When the reaction RuCp2 → C10H9Ru* + H* (by C-H scission, on the surface's metal atoms; RuCp2 = bis(cyclopentadienyl)ruthenium) on bare (100) face of TiN (1.16 nm² cell) is calculated with r2SCAN+rVV10 (remark: not checked against measurements; a structure isn't fully relaxed), the E(adsorbed products) − E(separated reactants) is 0.62 eV. When Al(C2H5)F* → AlF* + C2H5* on Al-terminated γ-TiAl(110) is calculated with rev-vdW-DF2 (remark: this method puts whole depositions too far uphill), the ΔE_r (each adsorbed species calculated separately) is 0.55 eV. We ran optB88-vdW//rev-vdW-DF2 on the elementary step c-(CH2CHCHCHCHCH)* → C6H6* + H* over Mo(110) (remark: not checked against measurements) and found that its ΔE_r (each adsorbed species calculated separately) is -0.87 eV. We ran optB88-vdW//r2SCAN+rVV10 on the reaction Ru(EtCp)2 → C14H17Ru* + H* (by C-H scission; Ru(EtCp)2 = bis(ethylcyclopentadienyl)ruthenium) at a full inhibitor layer of isopropanol (bound by iPrOH → C3H7O* + ½ H2; 3.8 per nm²), less one molecule per cell, on bare Ru(0001) surface (1.57 nm² cell) (remark: not checked against measurements; the inhibitors move aside, over an unknown barrier) and found that its E(adsorbed products) − E(separated reactants) is 0.19 eV. When the reaction Co(iPr-dad)2* → Co(iPr-dad)* + iPr-dad* on Si-terminated CoSi2(111) (iPr-dad: 1,4-diisopropyl-1,4-diazabutadiene) is calculated with optB88-vdW//rev-vdW-DF2 (remark: this method puts whole depositions too far uphill), the ΔE_r (each adsorbed species calculated separately) is -3.02 eV. When the reaction SiH2F* → SiH2* + F* on Si-terminated TaSi2(10-12) is calculated with r2SCAN+rVV10//rev-vdW-DF2 (remark: not checked against measurements), the ΔE_r (each adsorbed species calculated separately) is -0.04 eV. We ran rev-vdW-DF2//r2SCAN+rVV10 on the reaction H* + H* → H2(g) (recombinative desorption) at two bonded surface atoms (Ga-H and N-H) on otherwise clean GaN(10-10) under +3.0% in-plane strain (1.40 nm² cell) (remark: not checked against measurements) and found that its energy change of reaction, final state = separated products is 1.69 eV, its ΔE_r to the adsorbed product state, prior to desorption is 1.59 eV and its product desorption energy is 0.09 eV. When the etch step (*Si)GeH3 → *SiH + GeH2(g) (GeH2 leaving; once the site has reacted with 2 H2) on Si0.5Ge0.5(100)-(2×1), with one H on each dimer atom (at the Ge that starts bonded to H at 1.53, H at 1.53, H at 1.54 and Si at 2.39 Å, whose 1.53 Å bond breaks, whose 2.39 Å bond breaks, 1.22 nm² cell) is calculated with r2SCAN+rVV10 (remark: this method missed its lab check on desorption; may include the relief of strain in an etched pit; one random arrangement of the alloy), the reaction energy E_rxn with the separated products as the final state is 2.08 eV. When CH3CHCH* dissociation to CH3CHC* + H* at the (0001) surface of cobalt is calculated with optB88-vdW//rev-vdW-DF2 (remark: not checked against measurements), the ΔE_r (each adsorbed species calculated separately) is -0.30 eV. When the reaction cyclo[CH(SiCl3)CHCHCHCH]* → cyclo[CH(SiCl2)CHCHCHCH]* + Cl* on Si-terminated C54-TiSi2(111) is calculated with optB88-vdW//rev-vdW-DF2 (remark: not checked against measurements), the ΔE_r (each adsorbed species calculated separately) is -0.37 eV. We ran optB88-vdW//rev-vdW-DF2 on CH2CHCH2O* dissociation to CH2CHCH2* + O* at the (111) surface of copper (remark: not checked against measurements) and found that its ΔE_r (each adsorbed species calculated separately) is 0.24 eV. When the etch step (*Si)2(*SiF)Si• + PF5(g) → (*Si)2(*SiF)SiF + PF4(g) (the dangling bond taking F from PF5) on Si(100)-(2×1):F with one F on each dimer atom (1.18 nm² cell) is calculated with r2SCAN+rVV10 (remark: not checked against measurements; its electronic state is in doubt), the reaction energy from the separated reactants to the adsorbed products, before desorption is 0.29 eV. When the reaction O-H* + HfI4 → O-HfI3* + HI at a full inhibitor layer of acetylacetone (enol) (bound by Hacac + OH* → C5H7O2* + H2O; 3.3 per nm²), less one molecule per cell, on amorphous HfO2 with 6.7 OH per nm² (1.19 nm² cell) is calculated with rev-vdW-DF2//r2SCAN+rVV10 (remark: not checked against measurements; one patch of a glass that a learned potential made; the separated products may be too high), the overall energy change of reaction from isolated reactants to isolated products is -0.96 eV. We ran optB88-vdW//rev-vdW-DF2 on the elementary step SiBr3* + * → SiBr2* + Br* on tetragonal WSi2(112) with Si termination (remark: not checked against measurements) and found that its ΔE_r (each adsorbed species calculated separately) is -0.42 eV. We ran rev-vdW-DF2//r2SCAN+rVV10 on the etch step *WI3 + *I → WI4(g) (the W is an adatom, and takes I from the terrace) on W(110) with its terrace covered by 3.5 I per nm² (1.13 nm² cell) (remark: not checked against measurements; other bonds change too; the open-shell product is less sure) and found that its reaction energy with the separated products as the final state is 6.66 eV and its E_des of the gaseous product is 6.40 eV. We ran rev-vdW-DF2 on CH3CC* → CH2CC* + H* on Al/Ni-terminated NiAl(110) (remark: not checked against measurements) and found that its ΔE_r (each adsorbed species calculated separately) is 0.53 eV. We ran HSE06-D3(BJ)//r2SCAN+rVV10 on the reaction Mo(PhEt)2 → Mo(PhEt)* + PhEt (Mo(PhEt)2 = bis(ethylbenzene)molybdenum) on amorphous Al2O3 with 7.2×10¹⁴ OH/cm² (2.22 nm² cell) (remark: not checked against measurements; one patch of a glass that a learned potential made; other bonds change too; the slab has a lower form) and found that its E(adsorbed products) − E(separated reactants) is 0.49 eV, its overall energy change of reaction from isolated reactants to isolated products is 1.22 eV and its by-product desorption energy is 0.73 eV. When the reaction O-[C3H9Si]* + RuCp2 → O-Ru(C5H5)* + [C3H9Si]C5H5 (RuCp2 = bis(cyclopentadienyl)ruthenium) at a full inhibitor layer of (dimethylamino)trimethylsilane (bound by SiMe3(NMe2) + H* → SiC3H9* + C2H7N; 2.8 per nm²) on amorphous SiO2 with 4.1×10¹⁴ OH/cm² (1.45 nm² cell) is calculated with HSE06-D3(BJ)//r2SCAN+rVV10 (remark: not checked against measurements; one patch of a glass that a learned potential made; the slab has a lower form), the E(adsorbed products) − E(separated reactants) is 2.55 eV and the overall energy change of reaction from isolated reactants to isolated products is 3.69 eV. We ran optB88-vdW//rev-vdW-DF2 on splitting of IrCl(CO)* into co-products IrCl* and CO* on the (111) face of iridium (remark: this method puts whole depositions too far uphill) and found that its ΔE_r (each adsorbed species calculated separately) is -0.31 eV. When the reaction AlH(hfac)* → Al(hfac)* + H* on Rh(111) (hfac: hexafluoroacetylacetonate) is calculated with optB88-vdW//rev-vdW-DF2 (remark: this method puts whole depositions too far uphill), the ΔE_r (each adsorbed species calculated separately) is 0.02 eV. We ran RPBE//rev-vdW-DF2 on the reaction Mo(NH)(PF3)3* → MoN(PF3)3* + H* on Mo/N-terminated β-Mo2N(001) (remark: this method puts whole depositions too far uphill; the program warned about an electronic state) and found that its ΔE_r (each adsorbed species calculated separately) is 0.44 eV. When the surface reaction CH3CH(CH3)NCCHNC(CH3)CH3_ads → CH3CH(CH3)NCCH_ads + CH3C(CH3)N_ads at the Co/Si-terminated (100) surface of CoSi is calculated with optB88-vdW//rev-vdW-DF2 (remark: not checked against measurements), the ΔE_r (each adsorbed species calculated separately) is -0.16 eV. We ran ωB97M-V//r2SCAN+rVV10 on the reaction N-H* + SiMe3(NMe2) → N-SiMe3* + HNMe2 (SiMe3(NMe2) = (dimethylamino)trimethylsilane) on a-Si3N4 with an areal density of 4.3 per nm² for NH2 and 4.3 per nm² for NH (1.16 nm² cell) (remark: not checked against measurements; its edge-sharing tetrahedra may be unusually reactive; one patch of a glass that a learned potential made; the slab has a lower form) and found that its E(adsorbed products) − E(separated reactants) is -0.99 eV, its overall energy change of reaction from isolated reactants to isolated products is -0.44 eV and its by-product desorption energy is 0.55 eV. We ran HSE06-D3(BJ)//r2SCAN+rVV10 on the reaction C4H10O3P* + H2O → BuPO3H2 + OH* at a full inhibitor layer of butylphosphonic acid (bound by BuPO3H2 + OH* → PC4H10O3* + H2O; 3.4 per nm²) on amorphous TiO2 with 4.1 OH per nm² (1.46 nm² cell) (remark: r2SCAN+rVV10 missed its lab check on layers' densities and losses; one patch of a glass that a learned potential made) and found that its E(adsorbed products) − E(separated reactants) is 1.17 eV, its overall energy change of reaction from isolated reactants to isolated products is 1.74 eV and its by-product desorption energy is 0.57 eV. We ran optB88-vdW//rev-vdW-DF2 on scission of SiHCH3* into SiCH3* and H* on Si-terminated MnP-type RhSi(011) (cell axes ordered b < a < c) (remark: not checked against measurements) and found that its ΔE_r (each adsorbed species calculated separately) is 0.02 eV. When NbBr5(a) + Si(a) → NbBr4(a) + SiBr(a) on NbSi2(10-12) (Si-terminated) is calculated with RPBE//rev-vdW-DF2 (remark: this method puts whole depositions too far uphill), the ΔE_r (each adsorbed species calculated separately) is -0.93 eV. When the reaction TaNBr* + H* → TaN* + HBr* on N-terminated ε-TaN(10-11) is calculated with r2SCAN+rVV10//rev-vdW-DF2 (remark: this method puts whole depositions too far uphill), the ΔE_r (each adsorbed species calculated separately) is 3.02 eV. When the reaction AlH(N(CH3)2)* → AlH* + N(CH3)2* on Al/Sc-terminated Al3Sc(111) is calculated with rev-vdW-DF2 (remark: this method puts whole depositions too far uphill), the ΔE_r (each adsorbed species calculated separately) is 0.35 eV. When the reaction O-H* + HfCp(OMe)3 → O-Hf(C5H5)(OMe)2* + MeOH (HfCp(OMe)3 = (cyclopentadienyl)trimethoxohafnium) on wurtzite CoO(0001) with 5.7 bridging OH per nm² (a model of cobalt's native oxide) (1.40 nm² cell) is calculated with rev-vdW-DF2//r2SCAN+rVV10 (remark: not checked against measurements; this method nearly closes the oxide's gap), the E(adsorbed products) − E(separated reactants) is -1.51 eV, the overall energy change of reaction from isolated reactants to isolated products is -0.82 eV and the by-product desorption energy is 0.68 eV. We ran HSE06-D3(BJ)//r2SCAN+rVV10 on the reaction H* + H* → H2(g) (recombinative desorption) at two bonded surface atoms (Ga-H and As-H) on otherwise clean Al0.5Ga0.5As(110) (1.36 nm² cell) (remark: not checked against measurements; one random arrangement of the alloy) and found that its energy change of reaction, final state = separated products is 0.20 eV, its ΔE_r to the adsorbed product state, prior to desorption is 0.09 eV and its product desorption energy is 0.11 eV. When HCO* ⟶ CH* + O* at the Si-terminated (011) facet of PtSi (lattice constants b < a < c) is calculated with RPBE//rev-vdW-DF2 (remark: not checked against measurements; the surface itself rearranges), the ΔE_r (each adsorbed species calculated separately) is 0.19 eV. We ran rev-vdW-DF2 on the surface step Ta(CH3)3Cl* + AlH3Cl* → TaH(CH3)3Cl* + AlH2Cl* on the aluminum-terminated (110) face of Al3Ta (remark: this method puts whole depositions too far uphill) and found that its ΔE_r (each adsorbed species calculated separately) is -0.08 eV.